cubic TcZr3H8 (Pm-3m, No. 221) by PBEsol with the coupling to phonons → electronic heat capacity coefficient γel 13.56 mJ/(mol K²)
SrMg2In2N4 (Cm) by DFT (r2SCAN) → static dielectric constant κ 18.6
trigonal Ga2BaH2 (P-3m1, No. 164) by DFT (r2SCAN) → net spin moment 0.00 μ_B/atom
ScCu4Zn (F-43m) by DFT-PBE → D_calc 7.20 g/cm3, energy relative to the most stable decomposition products -34 meV per atom, crystal binding energy relative to isolated atoms 3.44 eV/atom, density of states at the Fermi energy 0.51 per eV per atom
monoclinic TiCr2Se4 (C2/m, No. 12) by DFT (r2SCAN) → highest magnetic moment on any atom 3.16 μ_B, μ0M 0.66 T, spin polarization ratio at the Fermi energy (absolute value) 100 %, energetic preference for ferromagnetism over the lowest-lying alternative ordering 26 meV per magnetic atom
orthorhombic Re2PrB2 (Fddd, No. 70) by DFT (r2SCAN) → volume per atom 15.6 A^3/atom
orthorhombic dysprosium borate (P212121, No. 19) by r2SCAN, of the electrons alone, at long wavelengths → refr. index 1.800, birefringence Δn 0.067
rhombohedral SrLi4TeS2 (R-3m, No. 166) by hybrid DFT (HSE06) → calculated band-gap energy 2.86 eV
orthorhombic PbCsCl2F (Amm2, No. 38) by r2SCAN+rVV10 → lowest zone-center optical phonon frequency 25 cm-1, ω_max(Γ) with LO–TO splitting 330 cm-1, average polar-mode frequency ⟨ω⟩ 65 cm-1
trigonal Ga2Y4Te3 (P-3m1, No. 164) by r2SCAN+rVV10 → heat of formation -1.34 eV/atom
hexagonal RuNbB (P-62m, No. 189) by DFT (r2SCAN) (remark: the magnetic order is undecided) → net spin moment 0.04 μ_B/atom
SbTeI (C2/m) by DFT (r2SCAN) → conduction-band effective mass 0.28 m₀
orthorhombic Li5N2H (Imm2, No. 44) by DFT (r2SCAN) → net spin moment 0.00 μ_B/atom
orthorhombic RuNiLiGe (Pnma, No. 62) by r2SCAN, from the Fermi surface → mean plasma frequency 4.47 eV
tetragonal gallium arsenate (I-4, No. 82) by r2SCAN, for one domain at 0 K → magnitude of the longitudinal piezoelectric coefficient d33 along c 0.0 pC/N
rhombohedral TlNa3F6 (R3, No. 146) by HSE06, on the structure from r2SCAN, of the electrons alone → refractive index n (HSE06) 1.417, HSE06 birefringence 0.008
rhombohedral GaMg3N3 (R3m, No. 160) by DFT (r2SCAN) → largest squared coupling factor for thickness-extensional (TE) vibration of a plate 0.1 %, highest effective piezoelectric coefficient d33 along any direction 1.4 pC/N, maximum longitudinal piezoelectric stress coefficient 0.19 C/m², maximum piezoelectric voltage constant g33 over all directions 15.4 mV m/N, dh 0.7 pC/N, maximum shear piezoelectric coefficient over all crystal orientations 2.9 pC/N
cubic hafnium oxysulfide (P213, No. 198) by the Bethe-Salpeter equation (on r2SCAN's bands) → total oscillator strength per unit volume of the lowest-energy bright exciton 2.15 per nm³, exciton singlet–triplet splitting 85.7 meV, BSE binding energy of the lowest singlet exciton 0.345 eV, first bright exciton energy above S1 0.000 meV
tetragonal CuLiP (P4/nmm, No. 129) by DFT (r2SCAN) → bulk resistivity at room temperature 13.1 μΩ-cm
orthorhombic cesium triborate (P212121, No. 19), gap: HSE06, wavelength: 589, thickness: 500 by r2SCAN with independent particles and HSE06's gap, at long wavelengths → index of refraction n(λ → ∞) at the independent-particle level 1.57, zero-frequency birefringence at the independent-particle level 0.038 [observed: size of the birefringence = 0.0587 (single crystal, at 1064 nm)]
monoclinic sodium orthotantalate (P2/c, No. 13) by DFT (r2SCAN) → net spin moment 0.00 μ_B/atom
monoclinic sodium antimonite (C2/c, No. 15) by DD-r2SCANH with spin-orbit coupling → energy by which the lowest direct gap exceeds the band gap with the DD-r2SCANH functional 0.06 eV
monoclinic K2SiOTe2 (P21, No. 4), wavelength: 1064 by crystal optics for second-harmonic generation (r2SCAN's bands, shifted to HSE06's gap) → SHG walk-off angle (best PM direction, 1064 nm fundamental) 2.9 degrees, Δn(1064 nm) 0.254, shortest phase-matching SHG output wavelength 387 nm
tetragonal Ni2NbSi2 (I4/mmm, No. 139) by DFT-PBE → minimum plasma frequency over all directions 3.18 eV, max. eigenvalue of the ωp tensor 4.20 eV, rms Fermi velocity 3.37 10⁵ m/s, ρλ product 14.0 10⁻¹⁶ Ω m², ρλ along the best axis 11.3 10⁻¹⁶ Ω m², resistivity × electron MFP, worst axis 15.9 10⁻¹⁶ Ω m²
NaPbF3 (R3c) by at 0 K, r2SCAN → maximum rij^S 9.83 pm/V, maximum ratio of clamped n³r to the dielectric constant in the field direction 3.15 pm/V, n³r^S in the optimum orientation 43.9 pm/V
orthorhombic CaCsICl2 (Cmcm, No. 63) by r2SCAN+rVV10 (remark: or more) → mh* along the heaviest direction 50 m₀
tetragonal CuNaTe (P4/nmm, No. 129) by DFT (r2SCAN) (remark: without LO-TO splitting) → top zone-centre optical mode 166 cm-1
cubic Rb3SbTe4 (I-43m, No. 217) by hybrid DFT (HSE06) → calculated direct band gap 1.26 eV
rhombohedral NaGeAs (R3m, No. 160) by r2SCAN+rVV10 → conduction-band effective mass 0.27 m₀
tetragonal TiLi2Rb2Te4 (P42/mcm, No. 132) by r2SCAN+rVV10 → D_calc 4.06 g/cm3, energy relative to the most stable decomposition products -20 meV per atom, crystal binding energy relative to isolated atoms 3.35 eV/atom
rhombohedral CuAc2RbTeSe3 (R3m, No. 160) by DFT (r2SCAN) → volume per atom 33.4 A^3/atom
tetragonal Bi2Pb5Hg (I4/mmm, No. 139) by DFT-PBEsol → PBEsol orientation-averaged coefficient of linear thermal expansion α at room temperature in the full quasiharmonic approximation 39.4 ppm/K, fraction of the positive expansion contribution compensated by NTE modes (mode Grüneisen parameter γi < 0) at room temperature, calculated with PBEsol 0.0 %